Calculated properties

[r²SCAN] Ti4AlBi2 (I4/mcm, #140), (100) facet, top layer Ti, then Bi: specific surface energy = 1.34 J m⁻²
[HSE06] Li8N2Se (I4_1md, #109), selenium on the nitrogen site: E(+1/0) - E_VBM = 2.99 eV, E_CBM - E(+1/0) = 0.01 eV